DFT results

PBE gives a sheet of Cr3PtSe8 (remark: doubtful: the cell and its end members may not have kept one structure) an energy of mixing from CrSe2 and PtSe2 as such sheets of 31.58 meV/atom.